At the HSE06 on r²SCAN geometries level, an O atom (bonded to 2 In and 2 Zn at 1.98 to 2.23 Å) in amorphous InGaZnO4 (defect-free, quenched sample 6) (remark: such values missed their lab check; a learned potential made the glass) shows a quadrupole coupling C_Q of ¹⁷O of -1.95 MHz.